With HSE06 ΔSCF on r²SCAN+rVV10 geometries, we obtain for a C atom (in C8H24N4Ta; bonded to 3 H and N; one of 8 alike) of the adsorbed product of the step O-H* + Ta(NMe2)5 → O-Ta(NMe2)4* + HNMe2 on hydroxylated m-HfO2(-111) termination (per nm²: 2.3 terminal OH, 2.3 μ-OH, 2.3 H2O) (coverage 0.76 per nm²) (remark: its lab check passed, but had no case like this; the product may have lower forms) a core-level C 1s binding energy (from the vacuum level of the adsorbate-free surface, calibrated to one measured line) of 290.06 eV.